We ran r2SCAN+rVV10 on double perovskite YNaCs2Br6 and found that its highest NQR transition frequency for Br is 30.0 MHz.
We ran r2SCAN+rVV10 on YBi2 [I4/mcm] and found that its nearest-neighbour spacing d(Bi–Bi) is 3.14 Å and its minimum Y–Bi interatomic distance is 3.26 Å.
We ran r2SCAN on AlAu2Sr2 [Fdd2] and found that its lightness (L*) is 84, its colour parameter a* is 1, its CIE 1976 b* coordinate is 1 and its C* value in CIELAB color space is 1.
We ran r2SCAN on B2 cobalt monosilicide and found that its atomic volume is 10.6 Å³/atom.
We ran r2SCAN on Mn2Pt9Sb [P4/mmm] and found that its g(EF) is 0.71 per eV per atom.
We ran r2SCAN on RhNiMn2N [P4/mmm] and found that its ε2^inter(0.5 eV) is 68, its ε2^inter(0.75 eV) is 48, its ε2^inter(1 eV) is 37, its ε2^inter(1.25 eV) is 29, its ε2^inter(1.5 eV) is 28 and its ε2^inter(2 eV) is 22.
When BaPdIn2Si [I4mm] is calculated with r2SCAN, the spectral reflectance R(λ) at 450 nm is 55 %, the spectral reflectance R(λ) at 550 nm is 57 %, the spectral reflectance R(λ) at 633 nm is 53 % and the spectral reflectance R(λ) at 650 nm is 53 %.
We ran r2SCAN+U on Pu3LiK4O8 [C2/m] and found that its atomic volume is 16.4 Å³/atom.
We ran r2SCAN on Ga3Zn3Mg10 [P-62m] and found that its lightness (L*) is 93, its colour parameter a* is -1, its CIE 1976 b* coordinate is 0.00 and its C* value in CIELAB color space is 1.
We ran r2SCAN on SnZn2Mg2 [Cmmm] and found that its wavelength at the reflectance minimum is 660 nm and its dip reflectance is 72 %.
When Ge2VO6 [C2/c] is calculated with r2SCAN+U, the electron DOS effective mass is 8.8 m₀, the Nc at 300 K is 6.6e+20 per cm³, the energy separation to the next conduction band of the same spin is 0.00 eV, the separation between the spin-up and spin-down conduction band minima is 0.74 eV, the mh* is 7.4 m₀ and the effective hole mass for density of states calculations is 5.2 m₀.
When Al8BC5 [R-3m] is calculated with r2SCAN, the minimum Al–C interatomic distance is 1.92 Å and the minimum Al–B interatomic distance is 2.22 Å.
When PtAg3Au4 [Immm] is calculated with r2SCAN, the Pt 5d contribution to N(EF) in states per eV per Pt atom is 0.37, the Ag 4d contribution to N(EF) in states per eV per Ag atom is 0.039 and the Au 5d contribution to N(EF) in states per eV per Au atom is 0.084.
When La4NiB14 [P4/mnc] is calculated with r2SCAN, the ρ × λ (worst axis) is 51.1 ×10⁻¹⁶ Ω m².
When AgCsTe [P-6m2] is calculated with r2SCAN+rVV10, the enthalpy of formation is -0.77 eV atom⁻¹.
We ran r2SCAN on GaYSi [Imma] and found that its avg. Bader charge (Y) is 1.60 e, its avg. Bader charge (Ga) is -0.73 e and its avg. Bader charge (Si) is -0.87 e.